First-principles data

* In-Ga-Zn oxide (amorphous, 2:1:3 metal atomic ratio), O atom (bonded to 2 In, 1 Ga and 1 Zn at 1.85 to 2.41 Å), defect-free, quenched sample 4: r2SCAN with semicore states (remark: such values missed their lab check; a learned potential made the glass) NQCC C_Q for ¹⁷O 2.65 MHz